Q: What does r2SCAN+rVV10 give for TbZnGe (space group P63/mmc)?
A: The modulus of rigidity (G) is 65 GPa and the modulus of elasticity in tension is 157 GPa.

Q: What does r2SCAN+rVV10 give for Y5Al2Sn (space group I4/mcm)?
A: The modulus of rigidity (G) is 31 GPa and the modulus of elasticity in tension is 79 GPa.

Task: estimate the DFT (LDA) result for N$_{3}$Ti$_{4}$Zn (space group P6$_{3}$/mmc).
Answer: modulus of rigidity (G) 127 GPa and modulus of elasticity in tension 318 GPa

Q: What does DFT (r2SCAN) give for AlTiZr (space group P6$_{3}$/mmc)?
A: The modulus of rigidity (G) is 68 GPa and the modulus of elasticity in tension is 170 GPa.